Calculated properties

MgCl₂(101̄4) surface, top Mg atom (originally bonded to 5 Cl) carrying 2 HCOO (the surface has 2 Cl fewer), 1.56 nm² surface cell by r2SCAN+rVV10 → QTAIM charge of the Mg atom 1.75 e, sum of the Bader charges of the ligands -1.82 e, Mg atom outward displacement 0.07 Å, shortest bond length between the Mg atom and the surface 2.35 Å, no. of Mg-surface bonds left 3